Calculated properties

According to DFT (PBEsol), the (10-11) surface of Rh4Cu (R-3m) (9.2 Å film) has a surface energy per unit area of 2.71 J/m2. At the PET-OMat-S (machine-learned potential) level, HgZn4STe4 (11-20) (R3m, No. 160) (4.3 Å slab) shows a surface energy per unit area of 0.10 J/m2. According to r²SCAN+D3(BJ)-ATM, Au3Sn2Sb (110) (C2/c, No. 15) (13.1 Å slab) (remark: doubtful: it includes the strain energy of another functional's geometry) has a surface energy per unit area of 0.82 J/m2. According to HSEsol+SOC, IrRh2Pt (110) (P4/mmm, No. 123) (3.8 Å slab) (remark: doubtful: it includes the strain energy of another functional's geometry) has a surface energy per unit area of 2.91 J/m2. At the hybrid DFT (HSE06) level, the (0001) surface of Rh4NiSi2 (R-3m) (13.1 Å film) (remark: doubtful: it includes the strain energy of another functional's geometry) shows a surface energy per unit area of 1.13 J/m2. According to PET-OMAD-S (machine-learned potential), Ir5Pd (10-10) (P-3m1, No. 164) (9.4 Å slab) has a surface energy per unit area of 2.86 J/m2. At the WC level, L21 HfNi2Al (110) (10.6 Å slab) (remark: doubtful: it includes the strain energy of another functional's geometry) shows a surface energy per unit area of 1.93 J/m2. At the DFT (r2SCAN) level, HfNb2Si2 (100) (P4/mbm, No. 127) (13.6 Å slab) shows a surface energy per unit area of 2.76 J/m2. At the HISS level, NbRh8 (110) (I4/mmm, No. 139) (11.4 Å slab) (remark: doubtful: it includes the strain energy of another functional's geometry) shows a surface energy per unit area of 2.54 J/m2. According to hybrid DFT (HSE06), Rb2CdF2Cl2 (100) (I4/mmm, No. 139) (11.4 Å slab) has a surface energy per unit area of 0.25 J/m2. According to PET-OMat-S (machine-learned potential), CrMoCN (11-20) (P-3m1, No. 164) (6.9 Å slab) has a surface energy per unit area of 2.77 J/m2. At the PET-OMAD-S (machine-learned potential) level, TiSn2 (010) (Fddd, No. 70) (9.7 Å slab) shows a surface energy per unit area of 1.06 J/m2. At the DFT (r2SCAN) level, the (110) surface of TiAuZn2 (F-43m) (11.0 Å film) shows a surface energy per unit area of 1.31 J/m2. According to WC, Lu2MoO6 (101) (I-42m, No. 121) (3.9 Å slab) (remark: doubtful: it includes the strain energy of another functional's geometry) has a surface energy per unit area of 0.65 J/m2. According to DFT (PBEsol), the (101) surface of V8W (I4/mmm) (8.5 Å film) has a surface energy per unit area of 2.95 J/m2. According to DFT (r2SCAN), Sc4FeGa (001) (C2/c, No. 15) (10.6 Å slab) has a surface energy per unit area of 1.55 J/m2. According to r²SCAN+SOC, Y2PtSi (001) (P21/m, No. 11) (14.6 Å slab) (remark: doubtful: it includes the strain energy of another functional's geometry) has a surface energy per unit area of 1.31 J/m2. According to DFT (r2SCAN), NbRh2Al (110) (P4/mmm, No. 123) (8.1 Å slab) has a surface energy per unit area of 2.49 J/m2. According to DFT-LDA, the (100) surface of LiBaBi (P4/nmm) (14.9 Å film) (remark: doubtful: it includes the strain energy of another functional's geometry) has a surface energy per unit area of 0.66 J/m2. At the r²SCAN+SOC level, the (0001) surface of Rh3Pt (P63/mmc) (6.6 Å film) shows a surface energy per unit area of 1.99 J/m2. According to hybrid DFT (HSE06), SrNiCuSi (11-20) (R3m, No. 160) (8.1 Å slab) (remark: doubtful: it includes the strain energy of another functional's geometry) has a surface energy per unit area of 1.12 J/m2. At the hybrid DFT (HSE06) level, the (001) surface of BaIrP (Cmce) (3.8 Å film) (remark: doubtful: it includes the strain energy of another functional's geometry) shows a surface energy per unit area of 1.16 J/m2. At the DFT (r2SCAN) level, Nb5Mo4Ru (110) (P4/mmm, No. 123) (6.8 Å slab) shows a surface energy per unit area of 2.81 J/m2. At the DFT (PBEsol) level, K2AlF6 (10-10) (P-3m1, No. 164) (9.7 Å slab) shows a surface energy per unit area of 0.21 J/m2.